First-principles data

Calculations on a single Na adatom on bare TiN(100) with rev-vdW-DF2 (remark: the same calculation in r2SCAN+rVV10 missed its lab check on metal adatoms; the program warned about an electronic state) yield an Ead, free-atom reference (negative for exothermic adsorption) of -0.770 eV.